formula; symmetry; system; functional; result
LaRh2P2; P4/nmm, #129; -; r²SCAN; energy of formation -1.2 eV per atom
ScPS4; -; sheet; r²SCAN; electron affinity 4.5 eV
La4Sb3Bi; I4/mmm, #139; tellurium substituting for antimony (Te_Sb) (site 2 of 2), 1 out of 12; r2SCAN+SOC; density of states within about 0.4 eV of the Fermi level 0.184 states/eV per atom
zinc carbodiimide (ZnCN2); I-42d, #122; (110) slab, 9.3-Å-thick slab; HISS; calculated smallest direct gap 5.601 eV